First-principles data

| Formula | Space group | System | Functional | Remark | Result |
|---|---|---|---|---|---|
| 3C-SiC:P (F-43m, [P] = 1.5×10²¹ cm⁻³, 3.12% of C sites) | - | neutral dopants arranged periodically, fixed undoped r2SCAN cell, without spin-orbit interaction | HSE06 on r2SCAN geometries | this method missed its lab check | calculated carrier-induced bandgap shift at matched electron density (undoped host, uniform neutralising background) -0.052 eV; m*<sub>opt</sub> (undoped host + jellium, same electron concentration) 0.358 mₑ; bare plasma energy of the jellium-doped host at the same electron density 2.41 eV |
| Dy-doped wurtzite GaN with Dy on 25% of cation sites | - | zero pressure, one Ga<sub>36</sub>Dy<sub>12</sub>N<sub>48</sub> SQS, single-domain state | r2SCAN+rVV10 | - | clamped-ion piezoelectric constant e33 -0.85 C/m2; internal-strain term of e33 2.37 C/m2; clamped-ion elastic stiffness C33 366 GPa |
| the reaction CH2C(CH2)O* → CH2C(CH)O* + H* on Cu(111) | - | - | rev-vdW-DF2 | this method missed its lab check | activation energy from the adsorbed reactant 1.65 eV |
| gaseous LaF2 | - | name: lanthanum difluoride | ωB97M-V//ωB97X-D3(BJ) | the ion may have a lower form | La-centred 6s character of the orbital holding the additional electron in the structurally relaxed anion 75 %; La-centred 5d character of the orbital holding the additional electron in the structurally relaxed anion 11 %; share of the attached electron's orbital in the relaxed anion not accounted for by the isolated atoms' occupied shells 13 %; r<sub>rms</sub> (added-electron orbital, anion at its optimized geometry) 2.9 Å |
| isolated neutral Cu–Ga atom pair | - | lowest unrestricted SCF solution located | scalar-relativistic r2SCAN | spin-contaminated, so the true ground state's may differ | excess of α over β electrons at an interatomic distance of 1 Å 2 |
| an O vacancy in amorphous In-Ga-Zn oxide (In:Ga:Zn = 3:1:1) | - | 168-atom sample no. 1, Fermi level at the conduction band minimum, against ½O2 | HSE06 (relaxed in HSE06) | a learned potential made the glass; not checked against measurements | combined formation (lowest) and long-range migration energy, E<sub>f</sub> + E<sub>b</sub>, in the +2 charge state 3.24 eV |
| Mo adatom defect in free-standing monolayer phosphorene | - | - | HSE06 hybrid DFT | the same atoms are lower as another defect; not checked against measurements | neutral defect formation energy referenced to bcc Mo 2.79 eV |
| gaseous Ni(CO)2(CNMe) | - | name: dicarbonyl(methyl isocyanide)nickel | binary-encounter-Bethe (BEB) theory on Hartree-Fock orbitals with an ωB97M-V threshold | not checked against measurements; its ionization threshold is unsure; Hartree-Fock's electronic state may differ from DFT's | maximum of the total ionization cross section σ<sub>ion</sub>(E) for electron collisions 14.2 Å²; electron energy at the ionization cross section maximum 100 eV |
| the gas-phase reaction Ta(NtBu)(NEtMe)3 + SiH4 → Ta(NtBu)H(NEtMe)2 + SiH3(NEtMe) | - | - | ωB97M(2)//PBE0-D3(BJ) | not checked against measurements; the saddle lies below the separated products | ΔH^‡ at 298 K for one step, referenced to isolated reactants 38.7 kJ mol⁻¹ |
| amorphous SiO<sub>2</sub> with 4.1 OH per 100 Å² of surface | - | reaction O-H* + MoO2Cl2 → O-MoO2Cl* + HCl at a full inhibitor layer of ethanol (bound by EtOH + OH* → C2H5O* + H2O; 3.4 per nm²), less one molecule per cell,, surface cell area 1.45 nm² | r2SCAN+rVV10 | one patch of a glass that a learned potential made; the slab has a lower form | partial charge of the reacting O atom at the transition state from Bader analysis -1.43 e; partial charge of the reacting H atom at the transition state from Bader analysis 0.51 e; partial charge of the reacting Mo atom at the transition state from Bader analysis 2.60 e; partial charge of the reacting Cl atom at the transition state from Bader analysis -0.57 e |
| reaction cyclo[C(CH2CH3)CH2CH2CHCH]* → EtCpH* + H* on Ni/Si-terminated NiSi(010) (axes b < a < c) | - | EtCpH: 1-ethylcyclopentadiene | harmonic transition-state theory on rev-vdW-DF2 | this method missed its lab check on barriers | log10 k<sub>f</sub>(200 °C) in s⁻¹ 9.5; log10 k<sub>f</sub>(300 °C) in s⁻¹ 10.1; log10 k<sub>f</sub>(400 °C) in s⁻¹ 10.6; log10 of the reverse rate constant in s⁻¹ at 300 °C, per site at unit coverages 4.4 |
| SiHCl<sub>3</sub> adsorbed on hydroxylated wurtzite ZnO(10-10), with 3.0 terminal OH, 3.0 bridging OH and 3.0 H<sub>2</sub>O per nm² | - | intact molecule, surface coverage 0.75 nm^-2 | ωB97M-V//r2SCAN+rVV10 | not checked against measurements; at best metastable, as a reacted form is lower in r2SCAN+rVV10; a bond of the surface opens | ΔE<sub>ads</sub> (negative means binding) -1.18 eV |
| gas-phase dissociation Mo(CO)3(CNMe)⁻ → Mo(CO)3⁻ + CNMe | - | CNMe: methyl isocyanide | ωB97M-V//ωB97X-D3(BJ) | not checked against measurements | energy of dissociation at 0 K 1.63 eV |
| Mo(110) slab with a p(2×1) array of O adatoms in threefold-coordinated hollows (½ monolayer) | - | surface Mo atom (bonded to O and 10 Mo, and to C of the adsorbate; 1.0 Å below the adsorbate-free surface's top heavy atom; one of 2 alike) beside reacted Mo(CO)6 (split into C5MoO5 (on Mo and O) and CO (on Mo)), 0.89 nm⁻² coverage | PBEsol ΔSCF on r2SCAN+rVV10 geometries | its lab check passed, but had no case like this; other products may be lower | Mo 3d5/2 BE (vs. E<sub>F</sub>, one-point calibration to experiment) 228.01 eV; binding energy offset of the molybdenum 3d5/2 photoemission peak from the substrate's own peak 0.11 eV |
| amorphous Si<sub>3</sub>N<sub>4</sub> with 4.3 NH<sub>2</sub> and 4.3 NH sites per square nanometer on which Mo(cht)(CO)<sub>3</sub> has released CO to leave adsorbed Mo(cht)(CO)<sub>2</sub> | - | reaction Mo(cht)(CO)2* + H2 → Mo(cht)(CO)2(H2) (which leaves the surface), surface cell area 1.16 nm² | r2SCAN+rVV10 | not checked against measurements; its edge-sharing tetrahedra may be unusually reactive; one patch of a glass that a learned potential made; the slab has a lower form | reaction energy with the products still adsorbed, referenced to the separated reactants 0.50 eV; ΔE<sub>rxn</sub> (separated reactants → separated products) 1.15 eV; desorption energy of the gaseous by-product 0.65 eV |
| gaseous Rh(EtCp)(CO)2 | - | p = 10 Pa, p(N<sub>2</sub>) = 100 Pa | unimolecular rate theory on PBE0-D3(BJ) | the same calculation in ωB97M-V missed its lab check on main-group rates; a ground state's spin is unsure | log10(k<sub>max</sub> / s⁻¹) for total one-step unimolecular decomposition at 100 °C, with k<sub>max</sub> an upper bound -14.9; log10(k<sub>max</sub> / s⁻¹) for total one-step unimolecular decomposition at 200 °C, with k<sub>max</sub> an upper bound -7.9; log10(k<sub>max</sub> / s⁻¹) for total one-step unimolecular decomposition at 300 °C, with k<sub>max</sub> an upper bound -3.3; log10(k<sub>max</sub> / s⁻¹) for total one-step unimolecular decomposition at 400 °C, with k<sub>max</sub> an upper bound -0.1; T at which k<sub>uni</sub>,max = 0.01 s⁻¹ (upper bound, all one-step unimolecular decomposition channels) 340 °C |
| monoclinic HfO<sub>2</sub> (P21/c) | - | epitaxial constraint: polar phase (011), biaxial strain -2%, orientation chosen by lowest energy for this phase | DFT (PBEsol) | not checked against measurements | pseudocubic lattice parameter, shortest axis 5.116 Å; intermediate pseudocubic lattice parameter 5.124 Å; maximum pseudocubic lattice parameter 5.368 Å |
| clean TiN(100) surface | - | surface Ti atom (bonded to 5 N, and to C of the adsorbate; 0.1 Å above the adsorbate-free surface's top heavy atom) beside intact adsorbed Mo(CO)6, 0.86 nm⁻² coverage | RPBE ΔSCF on r2SCAN+rVV10 geometries | its lab check passed, but had no case like this; its calibration, in a metal, may not carry over | Ti 2p3/2 BE (vs. E<sub>F</sub>, one-point calibration to experiment) 454.69 eV |
| otherwise clean GaAs(110) | - | reaction Ga(CH3)2* → GaCH3* + CH3* (decomposition of an adsorbed fragment; the group's CH3 moves to a surface Ga atom that is bonded to its site, and its Ga atom bonds to a surface As atom that is two bonds from its site) at two bonded surface atoms (Ga-CH3 and As-Ga(CH3)2), 1.35 nm² cell | transition-state theory on RPBE//r2SCAN+rVV10 | r2SCAN+rVV10 missed its lab check on barriers; a lower path may exist | log10 of the rate constant in s⁻¹ at 400 °C 8.2; log10 of the rate constant in s⁻¹ at 550 °C 9.1; log10 of the rate constant in s⁻¹ at 700 °C 9.6 |
| stack of α-In2Se3 (fourfold side down), α-In2Se3 (fourfold side down) and α-In2Se3 (fourfold side up) (bottom to top) in AbBcA BcCaB CbAaC stacking | - | registry given bottom first, anions in caps | rev-vdW-DF2 | not checked against measurements; rough, as the gap is nearly or fully closed | difference in mean electrostatic potential at the atomic sites (layer 2 minus layer 1, counted from the bottom) -795.2 mV; difference in mean electrostatic potential at the atomic sites (layer 3 minus layer 2, counted from the bottom) 105.3 mV |
| In<sub>2</sub>O<sub>3</sub> in the amorphous state | - | O atom (neighbours In at 2.02 Å (which has 6 O), In at 2.04 Å (5 O), In at 2.18 Å (6 O); 3.59 Å from the defect) at interstitial H (charge -1; as H on metal; nearest metals In at 1.8 Å, In at 2.2 Å, In at 2.8 Å, In at 3.4 Å and In at 3.5 Å) | HSE06 ΔSCF on r2SCAN geometries | not checked against measurements; a learned potential made the glass; usually not the lowest form at this charge; without the cell's charged background, about 0.2 eV higher per unit of positive charge | E<sub>B</sub>(O 1s) − ⟨E<sub>B</sub>(O 1s, defect-free film)⟩ -0.34 eV |
| ruthenium silicide Ru<sub>2</sub>Si | Pnma, no. 62 | hop of a host Ru atom into an adjacent Ru vacancy, 2.69 Å hop, Δr = (-0.5, 0, -0.08) in fractional coordinates, from the Ru 4c site (NN Si, 2.45 Å) to a symmetry-equivalent site | LAK + a wind-force scattering model | the same calculation in r2SCAN missed its lab check; its sign is often wrong in transition metals | K (= Z*<sub>w</sub>·ρ, j ∥ jump direction, negative along the electron flow) 402 uOhm cm |
| h-BN | P6<sub>3</sub>/mmc, no. 194 | C<sub>B</sub>–C<sub>N</sub>, at the measured lattice, charge +1, C2v symmetry, atom: the defect's C nearest to N, with 2 N and 1 C as neighbours | r2SCAN meta-GGA | - | largest eigenvalue of the on-site force-constant matrix (all other atoms held fixed) 60.9 eV/Å²; on-site IFC (intermediate axis, other atoms fixed) 59.3 eV/Å²; self-force constant along the softest principal axis with the rest of the lattice frozen 17.7 eV/Å² |
| 3C-SiC | F-43m | Na on C's site, charge +3, Na relaxed off the site, no free-carrier scattering, 1e20 defects/cm³ | HSE06 (partly with r2SCAN force constants) + T-matrix and Boltzmann transport | the same calculation in r2SCAN missed its lab check on dopants that give free carriers; the defect's scattering is probably a little low; from a small supercell, whose images affect the defect strongly; rough, as an atom is too loosely held to be harmonic | phonon thermal conductivity at 200 K 137 W m-1 K-1; phonon thermal conductivity at 400 K 111 W m-1 K-1; phonon thermal conductivity at 600 K 88.8 W m-1 K-1 |